First-principles data

Compound  Symmetry  System  Functional  Remark  Result
MgCdHgTe3  P-4m2  point defect Hg_i^0, 24-atom cell, from the pure elements  r2SCAN  -  defect formation enthalpy ΔHf 1.6 eV
Bi2Fe4O9  Pbam  -  r2SCAN+rVV10  not the ground state; doubtful: it includes the strain energy of another functional's geometry  formation enthalpy -1.5 eV/atom
ScBi3S6  P21/m  point defect V_Sc^0, 40-atom cell, from the pure elements  r2SCAN  -  defect formation enthalpy ΔHf 7.7 eV
V6Ge2P  P31m  -  AM05  -  electronic DOS in a window of about ±0.4 eV centered on the Fermi energy 0.889 states/eV per atom
AuInBi  P63mc  (11-20)-oriented surface, 9.0 Å film  PET-OMat-S (machine-learned potential)  doubtful  surface energy 0.2 J/m²
TaTi7N4  Immm  close pair  r2SCAN+SOC  -  electronic DOS in a window of about ±0.4 eV centered on the Fermi energy 0.459 states/eV per atom
PtAg2Cu3  R3m  (11-20) surface, 8.1 Å film  r2SCAN  -  electronic DOS in a window of about ±0.2 eV centered on the Fermi energy 0.411 states/eV per atom
SnGeSeTe  R3m  -  LDA  doubtful: the gap is so narrow that the bands may be inverted  electron effective mass m* 0.13 m_e
Mo6CoAg  Pm-3  point defect In_Ag, 1 in 4  r2SCAN  doubtful  total magnetization of the cell 9.676 Bohr magnetons
GeAsSe  C2/m  -  PET-OMAD-S+D3(BJ) (machine-learned potential)  without LO-TO splitting  maximum zone-center phonon frequency (no LO-TO splitting) 302 cm⁻¹
Sr3V2O8  R-3m  Ir substituting for Sr (10-fold site), 1 in 6  LDA  -  total magnetization of the cell 3 Bohr magnetons
Rh14SiGe  Fmm2  -  r2SCAN  -  crystal density 11.67 g cm⁻³; mean NN distance 2.653 Å; unit-cell edge length a 8.715 Å; b 10.81 Å; unit cell dimension c 9.311 Å; mean nearest-neighbour (NN) distance of germanium for a coordination number of 12 2.705 Å
LuScS2Br2  Pmm2  two-dimensional crystal, 2 layers  HSE06+D3(BJ)  doubtful  VBM depth below vacuum 7.4 eV
Ta5WC6  C2/m  point defect V_C^0 (next to 6 Ta), 36-atom cell, from the pure elements  PET-OMat-S (machine-learned potential)  -  defect formation enthalpy ΔHf 0.1 eV
Ga5AlN6  Pm  point defect V_Ga^0 (site 5 of 5), 24-atom cell  AM05  doubtful: the moment doesn't fit the electron count, so bands are partly filled on this k-mesh  total magnetization of the cell 1.784 Bohr magnetons; highest spin moment of any atom 0.418 Bohr magnetons
Hf4S5Se2Te  Cm  point defect V_S^0 (site 2 of 5), 24-atom cell  r2SCAN+D3(BJ)  -  average outward movement of the atoms coordinating the defect site 0.021 Å; displacement d_max of the most displaced host atom 0.045 Å
Ba3Mg2  P4/mmm  (101) surface, 12.6 Å film  HSE03  -  computed bandgap 0.0 eV
La2AgSi  -  (010) film, about 9 Å thick (on the ordered crystal's own axes), with Au for the outermost Ag  vdW-DF3-opt1  -  electronic DOS in a window of about ±0.2 eV centered on the Fermi energy 1.042 states/eV per atom
Ag  -  point defect In_Ag, 1 in 27  PBEsol  -  substitution energy -0.2 eV
CsGaS3  P21/c  point defect Ga_i^0, 40-atom cell  PBEsol  -  total magnetization of the cell 1 Bohr magnetons; highest spin moment of any atom 0.198 Bohr magnetons
HfVCo4  F-43m  point defect Vac_Co^0, 24-atom cell  MS-PBEl  doubtful  total magnetization of the cell 19.79 Bohr magnetons; highest spin moment of any atom 1.322 Bohr magnetons
Mg3ZrAu2  Pmc21  (110)-oriented surface, 4.0 Å film  HISS  -  computed bandgap 0.0 eV
MoRu2Ni  P4/mmm  point defect Zn_Ni, 1 in 8  r2SCAN  -  unit-cell edge length a 3.832 Å; unit cell dimension c 3.629 Å; average distance from the dopant site to its 12 nearest neighbors 2.697 Å; ΔV_atom/V_atom 0.736 %
LiScSi2O6 pyroxene  C2/c  (001)-oriented surface, 7.5 Å film  HSE06  -  VBM depth below vacuum 6.9 eV